HSE06 + SOC gives Al0.1875Ga0.8125N/Al0.75Ga0.25N on Al0.625Ga0.375N(0001) (remark: this method failed a lab check: barrier for holes) a hole barrier from the first layer into the second of 0.467 eV.
HSE06 + SOC predicts that the junction between In$_{0.0625}$Al$_{0.4375}$Ga$_{0.5}$N and AlN, coherently strained to (10$\bar{1}$0)-oriented AlN (remark: this method failed a lab check: barrier for holes) has a hole barrier from the first layer into the second of 0.583 eV.
HSE06 + SOC predicts that the junction between ZnO and Zn$_{0.625}$Mg$_{0.375}$O, coherently strained to (10$\bar{1}$0)-oriented Al$_{0.5625}$Ga$_{0.4375}$N (remark: this method failed a lab check: barrier for holes) has a hole barrier from the first layer into the second of 0.404 eV.
HSE06 + SOC gives the junction between In$_{0.375}$Al$_{0.625}$P$_{0.9375}$Sb$_{0.0625}$ and ZnTe$_{0.3125}$Se$_{0.6875}$, coherently strained to (110)-oriented In$_{0.3125}$Ga$_{0.6875}$As a hole barrier from the first layer into the second of 0.0905 eV, a computed first layer's gap of 1.83 eV and a computed second layer's gap of 1.86 eV.
a dielectric-dependent hybrid + SOC predicts that the junction between β-Ga$_{1.75}$Al$_{0.25}$O$_3$ and β-In$_{0.5}$Al$_{1.5}$O$_3$, coherently strained to ($\bar{2}$01)-oriented β-Ga$_2$O$_3$ (remark: this method failed a lab check: barrier for holes) has a hole barrier from the first layer into the second of 0.0345 eV.
a dielectric-dependent hybrid + SOC predicts that the junction between BaSnO$_3$ and AgNbO$_3$, coherently strained to (001)-oriented PrScO$_3$ has a hole barrier from the first layer into the second of -1.28 eV, a computed first layer's gap of 3.55 eV and a computed second layer's gap of 2.21 eV.
HSE06 + SOC predicts that the junction between Ge and MgS, coherently strained to (110)-oriented Ge has a hole barrier from the first layer into the second of 3.32 eV, a computed first layer's gap of 0.716 eV and a computed second layer's gap of 4.53 eV.
a dielectric-dependent hybrid + SOC predicts that the junction between β-In$_{0.25}$Al$_{0.75}$GaO$_3$ and β-Ga$_{0.5}$Al$_{1.5}$O$_3$, coherently strained to (010)-oriented β-Al$_{1.25}$In$_{0.25}$Ga$_{0.5}$O$_3$ (remark: this method failed a lab check: barrier for holes) has a hole barrier from the first layer into the second of 0.166 eV.
When the interface of GaAs with ZnSe is measured, the valence band offset is 1 eV (GaAs's edge is the higher, approximate, Zn-rich growth conditions). HSE06 + SOC predicts that the junction between GaAs and ZnSe, coherently strained to (110)-oriented GaAs has a hole barrier from the first layer into the second of 0.945 eV, a computed first layer's gap of 1.30 eV and a computed second layer's gap of 2.32 eV.
a dielectric-dependent hybrid + SOC gives the junction between KNbO$_3$ and AgNbO$_3$, coherently strained to (001)-oriented KTa$_{0.5}$Nb$_{0.5}$O$_3$ a hole barrier from the first layer into the second of -0.678 eV, a computed first layer's gap of 2.90 eV and a computed second layer's gap of 2.24 eV.
a dielectric-dependent hybrid + SOC gives the junction between β-Ga$_2$O$_3$ and β-Ga$_{1.75}$Al$_{0.25}$O$_3$, coherently strained to (010)-oriented β-Ga$_2$O$_3$ (remark: this method failed a lab check: barrier for holes) a hole barrier from the first layer into the second of -0.0219 eV.
a dielectric-dependent hybrid + SOC gives the junction between Ca0.5Ba0.5HfO3 and KNbO3, coherently strained to (001)-oriented Ca0.5Ba0.5HfO3 a hole barrier from the first layer into the second of -0.673 eV, a computed first layer's gap of 6.05 eV and a computed second layer's gap of 2.73 eV.
HSE06 + SOC gives the junction between In$_{0.5625}$Ga$_{0.4375}$As$_{0.875}$P$_{0.125}$ and In$_{0.3125}$Al$_{0.6875}$As$_{0.875}$P$_{0.125}$, coherently strained to (001)-oriented InP a hole barrier from the first layer into the second of 0.273 eV and a computed first layer's gap of 0.707 eV.
a dielectric-dependent hybrid + SOC predicts that NaSbO3/BiGaO3 on SrTiO3(001) has a hole barrier from the first layer into the second of -1.70 eV, a computed first layer's gap of 3.31 eV and a computed second layer's gap of 3.19 eV.
a dielectric-dependent hybrid + SOC gives PbTiO3/SrSnO3 on PrScO3(001) a hole barrier from the first layer into the second of 1.78 eV, a computed first layer's gap of 2.30 eV and a computed second layer's gap of 4.33 eV.
HSE06 + SOC gives the junction between In$_{0.3125}$Ga$_{0.6875}$As$_{0.3125}$Sb$_{0.6875}$ and In$_{0.1875}$Al$_{0.75}$Ga$_{0.0625}$As, coherently strained to (001)-oriented InP a hole barrier from the first layer into the second of 1.04 eV and a computed second layer's gap of 1.72 eV.
HSE06 + SOC predicts that the junction between Sn$_{0.125}$Ge$_{0.875}$ and Si$_{0.53125}$Ge$_{0.375}$Sn$_{0.09375}$, coherently strained to (001)-oriented Ge$_{0.9}$Sn$_{0.1}$ has a hole barrier from the first layer into the second of 0.330 eV and a computed first layer's gap of 0.280 eV.
HSE06 + SOC gives Cd0.25Mg0.75S0.8125Se0.1875/In0.1875Al0.8125P on GaAs0.8125P0.1875(110) a hole barrier from the first layer into the second of -1.18 eV, a computed first layer's gap of 3.44 eV and a computed second layer's gap of 2.19 eV.
a dielectric-dependent hybrid + SOC gives the junction between BiSc$_{0.25}$Al$_{0.75}$O$_3$ and CaGeO$_3$, coherently strained to (001)-oriented LaAlO$_3$ a hole barrier from the first layer into the second of 1.45 eV, a computed first layer's gap of 3.27 eV and a computed second layer's gap of 4.29 eV.
a dielectric-dependent hybrid + SOC gives β-Al0.5In0.25Ga1.25O3/β-Al0.75Ga1.25O3 on β-Al0.75Ga1.25O3(−201) (remark: this method failed a lab check: barrier for holes) a hole barrier from the first layer into the second of 0.300 eV.
HSE06 + SOC predicts that the junction between In$_{0.5}$Al$_{0.0625}$Ga$_{0.4375}$As and In$_{0.3125}$Al$_{0.6875}$As$_{0.875}$P$_{0.125}$, coherently strained to (001)-oriented InP has a hole barrier from the first layer into the second of 0.271 eV and a computed first layer's gap of 0.742 eV.
a dielectric-dependent hybrid + SOC gives the junction between β-Ga$_{1.75}$Al$_{0.25}$O$_3$ and β-AlGaO$_3$, coherently strained to (001)-oriented β-AlGaO$_3$ (remark: this method failed a lab check: barrier for holes) a hole barrier from the first layer into the second of 0.110 eV.
HSE06 + SOC gives the junction between Ga0.8125Al0.1875N and In0.1875Al0.3125Ga0.5N, coherently strained to (0001)-oriented Ga0.8125Al0.1875N (remark: this method failed a lab check: barrier for holes) a hole barrier from the first layer into the second of -0.140 eV.
a dielectric-dependent hybrid + SOC gives NaSbO3/PbTiO3 on CaTiO3(001) a hole barrier from the first layer into the second of -2.42 eV, a computed first layer's gap of 3.93 eV and a computed second layer's gap of 2.16 eV.